Formula	Case	Method	Mean bond length d_Cl–Zn from the defect Cl to its 3 nearest Zn atoms (64-atom host supercell, 1×1×1 k-mesh) [Å]
zinc-blende ZnTe	Cl–vacancy defect pair (Cl(Te)–V(Zn)), charge -1, C3v symmetry	PBEsol at r2SCAN's lattice	2.564